crystal	symmetry	case	theory	remark	result
tetragonal palladium gold telluride Pd₅Au₂Te	I4/mmm	(100) face, 6.1-Å-thick slab	GGA-PBEsol	-	specific surface energy 1.36 J/m2
hexagonal Sc₃Ru₂PdIn₃ intermetallic	P6̄2m	-	GGA-PBEsol	-	electronic DOS in a window of about ±0.2 eV centered on the Fermi energy 0.785 states/eV per atom; polycrystalline shear modulus in the Voigt-Reuss-Hill approximation 26.79 GPa; VRH Young's modulus 74.72 GPa; elastic tensor component C11 161.6 GPa; elastic tensor component C12 132.0 GPa; elastic tensor component C13 98.54 GPa
AlB5N6	C2	(100) surface, 11.9 Å film	PBEsol+D3(BJ)	-	calculated band gap 2.03 eV
BeZn2Hg2Te5	Pm	-	r²SCAN-L	-	mean atomic volume 30.3 Å^3/atom
tetragonal zirconium copper arsenide Zr₄CuAs	P4/mcc	(101) face, 8.3-Å-thick slab	HSE06	-	electronic DOS in a window of about ±0.2 eV centered on the Fermi energy 0.668 states/eV per atom
VMo	P4/nmm	(110) surface, 10.8 Å film	LDA	-	electron work function 5.13 eV
trigonal K₃BiAs₆Se₁₂	P3̄	neutral Se interstitial, 44-atom simulation cell, with respect to the elemental phases	HSE06	doubtful: it includes the strain energy of another functional's geometry	formation energy E_f 0.71 eV
tetragonal palladium telluride Pd₄Te	P4̄2₁c	-	LDA	-	electronic DOS in a window of about ±0.2 eV centered on the Fermi energy 0.421 states/eV per atom
orthorhombic tantalum cobalt boride TaCo₂B₄	Immm	(100) face, 7.6-Å-thick slab	GGA-PBEsol	-	electronic DOS in a window of about ±0.2 eV centered on the Fermi energy 0.507 states/eV per atom
Sn2Si3C4Ge	Imm2	(010) surface, 5.1 Å film	r²SCAN+SOC	doubtful: it includes the strain energy of another functional's geometry	specific surface energy 1.50 J/m2
tetragonal CoCu₃Al₄ intermetallic	P4/mmm	(110) face, 4.1-Å-thick slab	WC	-	electron work function 4.51 eV
trigonal indium gallium antimonide In₂GaSb₃	P3m1	neutral In antisite on the Sb site (site 4 of 6), 36-atom simulation cell, with respect to the elemental phases	PET-OMAD-S (machine-learned potential)	-	formation energy E_f 1.38 eV
monoclinic strontium silver telluride SrAg₂Te₂	C2/c	-	GGA-PBEsol	doubtful	reciprocal of the direction-averaged inverse hole effective mass 0.381 m_e
orthorhombic lanthanum iron aluminum oxide LaFe₂AlO₆	Imm2	(100) face, 11.1-Å-thick slab	HSE06	-	highest spin moment of any atom 4.099 μ_B
iron metagermanate clinopyroxene	C2/c	(110) face, 13.0-Å-thick slab	GGA-PBEsol	-	electronic DOS in a window of about ±0.2 eV centered on the Fermi energy 0.186 states/eV per atom; spin polarization ratio near the Fermi energy -94.07 %; highest spin moment of any atom 3.430 μ_B
orthorhombic Pd₅CuSn₂ intermetallic	Pbam	neutral missing Pd atom (site 1 of 3), 32-atom simulation cell, with respect to the elemental phases	LDA	doubtful: it includes the strain energy of another functional's geometry	formation energy E_f 1.55 eV